Simulation summary

DFT (r2SCAN) predicts that Sr2Ir3CuGe4 in P-4m2 has a mean Bader basin volume (Sr) of 17.1 Å³, a mean Bader basin volume (Ir) of 24.2 Å³, a mean Bader basin volume (Cu) of 14.9 Å³ and a mean Bader basin volume (Ge) of 16.7 Å³.